Simulation summary

1. AgIrS2 in No. 164: LDA (remark: doubtful: it relaxed to a cell whose proportions differ from the given one's by over 8%) hole mass (harmonic mean over directions) 1.427 m_e, shear modulus (Hill average) 15.85 GPa, Young's modulus (Hill average) 45.73 GPa, elastic constant C11 201.3 GPa, elastic constant C12 102.7 GPa
2. ordered Ta0.25Nb0.75S1.25Te0.75 in No. 156: HSE06+D3(BJ) density of states within about 0.4 eV of the Fermi level 0.559 states/eV per atom